MoNbS₂Se₂ (#6) by GFN1-xTB (tight binding) (remark: without LO-TO splitting) => ω_max(Γ) 359 1/cm
Pd4C (Pm-3m) by DFT-PBE (remark: without LO-TO splitting) => ω_max(Γ) 250 1/cm